| compound | space group | case | method | net spin moment of the cell [μB] | largest spin moment on one atom [μB] |
|---|---|---|---|---|---|
| 1T-SnS2 | - | Re substituting for Sn, 1 in 9 | TASK | 3 | 2.264 |
| Zn<sub>2</sub>BiVO<sub>6</sub> | P-1, no. 2 | Cd<sub>Bi</sub> defect, site fraction 1/4 | DFT-r2SCAN | 1 | 0.652 |